crystal	symmetry	system	observed	method	remark	theoretical band gap [eV]
MgO2Sn	P4mm	-	-	r2SCAN+D3(BJ)	-	1.83
Ge7Si3	R3m	-1.6% biaxial strain in the (10-10) plane	-	GFN1-xTB (tight binding)	doubtful: the gap is so narrow that the bands may be crossed or inverted	0.14
MgS	P63mc	-	-	B3LYP	-	5.01
CrN2Nb	Imma	-	-	HSE06	-	0.00
Mg2CrWO8	Amm2	-	-	PBE	-	2.65
hexagonal dinickel silicide	-	-	Ni2Si (Pnma): band gap 0 eV (metallic, no gap)	LAK	-	0.00
Al6Co2RhRu3	Cm	-	-	TPSS	-	0.00
pyrochlore Y2Hf2O7	Fd-3m	-2% uniaxial strain along [001]	-	PBE	-	2.99